DFT results

According to r2SCAN with independent particles and HSE06's gap, where absorption reaches 1 per μm, LaMgZnNbN4 (I-4) (remark: by direct transitions alone, 0.60 eV above the indirect gap) has an E(α = 1 μm⁻¹) of 3.65 eV. At the r2SCAN with independent particles and HSE06's gap, where absorption reaches 1 per μm level, LiMg11HgAu5Al6O24 (P2/m) (remark: by direct transitions alone, 0.57 eV above the indirect gap) shows an E(α = 1 μm⁻¹) of 2.47 eV. According to r2SCAN with independent particles and HSE06's gap, where absorption reaches 1 per μm, Ti5WO13 (C2) (gap: HSE06, wavelength: 589, thickness: 500) (remark: 0.37 eV above the gap) has an E(α = 1 μm⁻¹) of 3.89 eV. According to r2SCAN+rVV10 with independent particles and HSE06's gap, where absorption reaches 1 per μm, Ba16GeO17 (P1) (remark: 1.04 eV above the gap) has an E(α = 1 μm⁻¹) of 3.49 eV.